Calculated properties

wurtzite BeS, at a pressure of 20 GPa | DFT (PBEsol) | lowest zone-center optical phonon frequency (negative if imaginary) 141.2 cm⁻¹ | mean electronic dielectric constant ε∞ 5.766